Task: estimate the BEEF-vdW result for a substitutional arsenic impurity at the selenium site (AsSe) in a sheet of TiSe2 (titanium diselenide) (substitution level 1/24) (remark: doubtful: it includes the strain energy of another functional's geometry).
Answer: substitutional energy 1.57 eV

Task: estimate the DFT-PBEsol result for a substitutional lead impurity at the cadmium site (PbCd) (site 4 of 4) in ordered Mg0.2Cd0.8S0.6Se0.4 (Cm, no. 8) (substitution level 1/16) (remark: doubtful: it relaxed to a cell whose proportions differ from the given one's by over 8%).
Answer: substitutional energy 0.86 eV